First-principles data

Formula, Space group, Case, Functional, Result, observed
TiPdAl, P6_3/mmc, "(0001) biaxial strain, ε = +2%", r2SCAN meta-GGA, lattice parameter a 4.543 Å; unit cell dimension c 5.215 Å; ρ_calc 6.460 g/cm³; average nearest-neighbour interatomic distance 2.608 Å; minimum first-shell coordination distance d_min of Pd 2.608 Å; maximum distance from Pd to its first-shell neighbors 2.929 Å, -
InGaZnO4, R3m, "(0001) biaxial strain, ε = -2%", r2SCAN meta-GGA, lattice parameter a 3.253 Å; unit cell dimension c 26.29 Å; ρ_calc 6.492 g/cm³; average nearest-neighbour interatomic distance 1.976 Å; minimum first-shell coordination distance d_min of Zn 1.970 Å; maximum distance from Zn to its first-shell neighbors 1.978 Å, "InGaZnO4 (amorphous): density 5.9 g/cm³ (film, X-ray reflectivity)"
Ga3BP4, P-4m2, -, r2SCAN meta-GGA, lattice parameter a 3.669 Å; unit cell dimension c 10.65 Å; ρ_calc 3.981 g/cm³; average nearest-neighbour interatomic distance 2.243 Å, -
As4S3O, P1, "(001) biaxial strain, ε = -3%", r2SCAN+D3(BJ), lattice parameter a 5.336 Å; b-axis length 5.354 Å; unit cell dimension c 6.718 Å; ρ_calc 3.981 g/cm³; average nearest-neighbour interatomic distance 2.091 Å; minimum first-shell coordination distance d_min of S 2.227 Å, -
stannite Cu2HgSnSe4, -, -, r2SCAN meta-GGA, lattice parameter a 5.864 Å; unit cell dimension c 11.48 Å; ρ_calc 6.410 g/cm³; average nearest-neighbour interatomic distance 2.473 Å; average nearest-neighbor distance around Cu (CN = 4) 2.418 Å, "a = 5.829, c = 11.418 Å (tetragonal, XRD), density 6.45 g/cm³ (tetragonal, experimental density)"
SrMgZnGa2, I-4m2, -, r2SCAN meta-GGA, lattice parameter a 4.399 Å; unit cell dimension c 11.32 Å; ρ_calc 4.804 g/cm³; average nearest-neighbour interatomic distance 2.765 Å; minimum first-shell coordination distance d_min of Mg 2.697 Å; maximum distance from Mg to its first-shell neighbors 2.697 Å, -
ScZn2SbSO5, P1, -, r2SCAN meta-GGA, lattice parameter a 5.290 Å; b-axis length 5.487 Å; unit cell dimension c 5.603 Å; ρ_calc 5.460 g/cm³; average nearest-neighbour interatomic distance 2.022 Å, -
Fe2CoPt2Ni, P4mm, -, r2SCAN meta-GGA, lattice parameter a 2.678 Å; unit cell dimension c 10.81 Å; ρ_calc 13.26 g/cm³; average nearest-neighbour interatomic distance 2.580 Å, -